According to HSE06, iodine on the arsenic site (IAs) in ordered AlSb0.125As0.875 [F-43m] (ordered alloy, Wyckoff position 4b, coordinated by 4 Al at an average distance of 2.48 Å) (remark: a less sure level; may be too deep; a charge may not be stable) has a transition level above valence band (+2/+1) of 1.32 eV, a transition level below conduction band (+2/+1) of 0.34 eV, a transition level above valence band (+1/0) of 1.46 eV and a transition level below conduction band (+1/0) of 0.20 eV.
At the r2SCAN level, sulfur on the phosphorus site complexed with a gallium monovacancy (SP–VGa) in GaP (ground-state configuration in each charge state) (remark: the spin is unsure; not checked against measurements) shows a transition level above valence band (0/-1) of 0.37 eV, a pressure coefficient of the transition level's height above the valence band (0/-1) of -14 meV/GPa and a pressure coefficient of the transition level's depth below the conduction band (0/-1) of -6 meV/GPa.
According to DD-r²SCAN, carbon on the aluminum site (CAl) in alpha-Al2O3 (overall spin moment 1 μB when the defect charge is +2, 0 μB when it is +1) has a transition level above valence band (+2/+1) of 1.69 eV and a transition level below conduction band (+2/+1) of 8.46 eV.
At the r²SCAN+rVV10 with HSE06 band edges + a hydrogenic model with r²SCAN's band mass level, gold in an interstitial position (Au_i) in trigonal Te [P3121] (remark: an unsure finite-size correction; a lower state may be missing; spin-orbit coupling matters here, and is left out; less sure for a partly filled d or f shell; this method missed its lab check) shows a transition level above valence band (+1/0) of 0.61 eV and a transition level below conduction band (+1/0) of 0.00 eV.
At the HSE06 level, chromium on the indium site (CrIn) in ordered In0.5Al0.5P [P-4m2] (remark: less sure for a partly filled d or f shell; this method missed its lab check) shows a transition level above valence band (+1/0) of 0.17 eV, a transition level below conduction band (+1/0) of 2.10 eV, a transition level above valence band (0/-1) of 1.01 eV and a transition level below conduction band (0/-1) of 1.25 eV.
According to HSE06 + a hydrogenic model with r²SCAN's band mass, bromine on the tellurium site (BrTe) in CdTe (remark: spin-orbit coupling matters here, and is left out; this method missed its lab check) has a transition level above valence band (+1/0) of 1.56 eV and a transition level below conduction band (+1/0) of 0.01 eV. In experiments on CdTe (F-43m), the defect level below the conduction band is 25 meV, or 0.025 eV (for Br, donor, Br on Te site, halogen-compensated semi-insulating, transient EBC drift mobility).
At the r2SCAN level, arsenic on the nitrogen site complexed with a nitrogen self-interstitial (As_N–N_i) in GaN (total spin moment of 0 μB in the +1 charge state and 1 μB in the 0 charge state, with a metastable structure in the +1 charge state) (remark: the pair isn't bound at some charges; this method missed its lab check) shows a transition level above valence band (+1/0) of 0.99 eV and a transition level below conduction band (+1/0) of 1.37 eV.
According to r²SCAN with HSE06 band edges, interstitial Co in HfZrO4 [Cmmm] (remark: a lower state may be missing; less sure for a partly filled d or f shell; an unsure finite-size correction; the host's gap may be too narrow) has a transition level above valence band (+4/+3) of 0.56 eV and a transition level below conduction band (+4/+3) of 4.73 eV.
According to DD-RSH-CAM, Pd on Zn's site in ZnTe [F-43m] (remark: spin-orbit coupling matters here, and is left out; less sure for a partly filled d or f shell) has a transition level above valence band (+1/0) of 0.16 eV, a transition level below conduction band (+1/0) of 2.65 eV, a transition level above valence band (0/-1) of 0.92 eV, a transition level below conduction band (0/-1) of 1.89 eV, a transition level above valence band (-1/-2) of 1.92 eV and a transition level below conduction band (-1/-2) of 0.89 eV.
At the DD-r²SCAN level, Al on Y's site next to Hf on Y's site in cubic Y2O3 [Ia-3] (in its lowest form at each charge) (remark: not checked against measurements) shows a transition level above valence band (+1/0) of 5.79 eV, a pressure coefficient of the transition level's height above the valence band (+1/0) of 17 meV/GPa and a pressure coefficient of the transition level's depth below the conduction band (+1/0) of 12 meV/GPa.
At the r²SCAN+rVV10 level, a single Au adatom on a free-standing 2H-WSe2 monolayer biaxially strained by −2% (compressive) (remark: such values missed their lab check) shows a transition level above valence band (+1/0) of -0.08 eV, a transition level below conduction band (+1/0) of 1.84 eV, a transition level relative to the vacuum level (+1/0) of -5.34 eV, a transition level above valence band (0/-1) of 1.33 eV, a transition level below conduction band (0/-1) of 0.44 eV and a transition level relative to the vacuum level (0/-1) of -3.94 eV.
At the G0W0@r²SCAN + r²SCAN relaxation energies level, cadmium on the aluminum site (CdAl) in ordered Sc0.125Al0.875N [Cm] (ordered alloy, Wyckoff position 2a, coordinated by 4 N at an average distance of 1.91 Å) (remark: the host's gap may be too narrow; not converged with the cell's size; not checked against measurements) shows a transition level above valence band (0/-1) of 1.14 eV.
According to r2SCAN, zirconium on the silicon site complexed with an oxygen monovacancy (ZrSi–VO) in alpha-quartz SiO2 (total spin moment of 0 μB in the +2 charge state and 1 μB in the +1 charge state, with a metastable structure in the +2 charge state) (remark: one charge is never the lowest (negative U); this method missed its lab check) has a transition level above valence band (+2/+1) of 2.35 eV and a transition level below conduction band (+2/+1) of 4.26 eV.
At the PBEsol on r²SCAN geometries level, amorphous La2O3 with one added Sb atom (energetically preferred site of each cell, arithmetic mean over cells) (remark: not checked against measurements; a learned potential made the glass; this method may prefer other sites) shows a transition level above valence band (+3/+1) of 1.97 eV and a transition level above valence band (+1/-1) of 2.06 eV.
According to HSE06, calcium on the hafnium site complexed with an oxygen monovacancy (CaHf–VO) in m-HfO2 (oxygen site having 3 hafnium neighbours, mean distance 2.08 Å, excess of spin-up over spin-down worth 0 μB at charge +2 and 1 μB at charge +1, charge +2 relaxed to a metastable form) (remark: may be a broken-symmetry spin state; one charge is never the lowest (negative U); the host itself traps this carrier about as well) has a transition level above valence band (+2/+1) of 0.26 eV and a transition level below conduction band (+2/+1) of 5.46 eV.
According to r2SCAN, nitrogen on the oxygen site (NO) in m-ZrO2 (oxygen site having 3 zirconium neighbours, mean distance 2.09 Å, excess of spin-up over spin-down worth 0 μB at charge +3 and 1 μB at charge +2, charge +2 relaxed to a metastable form) (remark: one charge is never the lowest (negative U); the spin is unsure; this method missed its lab check) has a transition level above valence band (+3/+2) of 0.82 eV and a transition level below conduction band (+3/+2) of 3.33 eV.
At the HISS level, lead on the zinc site (PbZn) in ZnO (overall spin moment 1 μB when the defect charge is +1, 0 μB when it is 0) (remark: this method missed its lab check) shows a transition level above valence band (+1/0) of 1.96 eV and a transition level below conduction band (+1/0) of 1.50 eV.
At the HSE06 level, H on Se's site in MgZn7Se8 [F-43m] (an ordered alloy, on the 16e site with 3 Zn + 1 Mg neighbours at a mean 2.47 Å) (remark: the host's gap may be too narrow; this method missed its lab check) shows a transition level above valence band (+1/-1) of 2.11 eV and a transition level below conduction band (+1/-1) of 0.39 eV.
At the HSE06 level, gold in an interstitial position (Au_i) in 2H-MoS2 (remark: a lower state may be missing; spin-orbit coupling matters here, and is left out; less sure for a partly filled d or f shell; a charge may not be stable; this method missed its lab check) shows a transition level above valence band (0/-1) of 1.29 eV and a transition level below conduction band (0/-1) of 0.06 eV.
According to DD-RSH-CAM, platinum in an interstitial position (Pt_i) in ordered AlSb0.75As0.25 [P-43m] (chemically ordered alloy) (remark: a lower state may be missing; spin-orbit coupling matters here, and is left out; less sure for a partly filled d or f shell; a charge may not be stable; this method missed its lab check) has a transition level above valence band (+1/0) of 0.10 eV and a transition level below conduction band (+1/0) of 1.37 eV.
According to DD-RSH-CAM, strontium on the indium site (SrIn) in ordered In0.125Al0.875N [Cm] (chemically ordered alloy) (remark: a charge may not be stable; this method missed its lab check) has a transition level above valence band (+2/+1) of 0.73 eV, a transition level below conduction band (+2/+1) of 4.49 eV, a transition level above valence band (+1/0) of 1.36 eV, a transition level below conduction band (+1/0) of 3.86 eV, a transition level above valence band (0/-1) of 2.11 eV and a transition level below conduction band (0/-1) of 3.11 eV.
At the DD-RSH-CAM level, Pd on Ti's site in tetragonal PbTiO3 [P4mm] (remark: less sure for a partly filled d or f shell) shows a transition level above valence band (0/-1) of 0.89 eV, a transition level below conduction band (0/-1) of 2.97 eV, a transition level above valence band (-1/-2) of 1.23 eV, a transition level below conduction band (-1/-2) of 2.63 eV, a transition level above valence band (-2/-3) of 2.12 eV and a transition level below conduction band (-2/-3) of 1.74 eV.
At the HSE06 level, Be on Al's site next to C on N's site in wurtzite AlN [P63mc] (in its lowest form at each charge) (remark: the pair may not be bound; its two charges lie on unlike sites or axes; not checked against measurements) shows a transition level above valence band (-1/-2) of 2.88 eV, a pressure coefficient of the transition level's height above the valence band (-1/-2) of 3 meV/GPa and a pressure coefficient of the transition level's depth below the conduction band (-1/-2) of 41 meV/GPa.
According to r²SCAN with HSE06 band edges, interstitial Pt in B-Nb2O5 [C2/c] (remark: a lower state may be missing; spin-orbit coupling matters here, and is left out; less sure for a partly filled d or f shell; an unsure finite-size correction; the carriers may be the host's own; a charge may not be stable; the host's gap is unsure) has a transition level above valence band (+6/+5) of 0.48 eV and a transition level below conduction band (+6/+5) of 3.58 eV.
According to HSE06, As on Ge's site next to Si on Ge's site in rutile GeO2 [P42/mnm] (in its lowest form at each charge) (remark: its two charges lie on unlike sites or axes; not checked against measurements) has a transition level above valence band (+1/-1) of 3.56 eV, a pressure coefficient of the transition level's height above the valence band (+1/-1) of 35 meV/GPa and a pressure coefficient of the transition level's depth below the conduction band (+1/-1) of 18 meV/GPa.
According to HSE06, fluorine in an interstitial position (F_i) in Zn2SnO4 [P4122] (remark: a lower state may be missing; the host's gap may be too narrow; the guest may have taken a host atom's site; this method missed its lab check) has a transition level above valence band (+2/+1) of 1.01 eV, a transition level below conduction band (+2/+1) of 2.30 eV, a transition level above valence band (+1/-1) of 1.79 eV and a transition level below conduction band (+1/-1) of 1.52 eV.
At the DD-PBE0 on r²SCAN geometries level, amorphous Si2N2O with one added Ni atom (energetically preferred site of each cell, arithmetic mean over cells) (remark: not checked against measurements; a learned potential made the glass; the guest binds to a flaw of the glass in some cells; this method may prefer other sites) shows a transition level above valence band (0/-1) of 3.63 eV.
At the r2SCAN level, amorphous CaMgSi2O6 with one added Rh atom (energetically preferred site of each cell, arithmetic mean over cells) (remark: not checked against measurements; a learned potential made the glass) shows a transition level above valence band (+3/+2) of 1.27 eV, a transition level above valence band (+2/+1) of 1.98 eV, a transition level above valence band (+1/0) of 2.66 eV and a transition level above valence band (0/-1) of 2.90 eV.
At the r2SCAN level, tellurium on the arsenic site complexed with a gallium monovacancy (TeAs–VGa) in GaAs (overall spin moment 2 μB when the defect charge is 0, 1 μB when it is -1) (remark: depends on the cell's size; this method missed its lab check) shows a transition level above valence band (0/-1) of 0.20 eV and a transition level below conduction band (0/-1) of 0.76 eV.
At the DD-RSH-CAM level, rhodium on the lithium site (RhLi) in ferroelectric LiNbO3 (remark: less sure for a partly filled d or f shell) shows a transition level above valence band (+3/+2) of 2.10 eV, a transition level below conduction band (+3/+2) of 4.09 eV, a transition level above valence band (+2/0) of 4.36 eV, a transition level below conduction band (+2/0) of 1.83 eV, a transition level above valence band (0/-2) of 5.53 eV and a transition level below conduction band (0/-2) of 0.66 eV.
At the G0W0@r²SCAN + r²SCAN relaxation energies level, silver on the silicon site (AgSi) in Si2CN4 [Aea2] (remark: less sure for a partly filled d or f shell; the host's gap may be too narrow; a doubtful quasiparticle; not converged with the cell's size; not checked against measurements) shows a transition level above valence band (+1/-1) of 2.14 eV.
According to DD-r²SCAN, a zinc monovacancy complexed with a zinc monovacancy (VZn–VZn) in ZnSe (ground-state configuration in each charge state) (remark: the pair may not be bound; not checked against measurements) has a transition level above valence band (-3/-4) of 2.42 eV, a pressure coefficient of the transition level's height above the valence band (-3/-4) of 21 meV/GPa and a pressure coefficient of the transition level's depth below the conduction band (-3/-4) of 49 meV/GPa.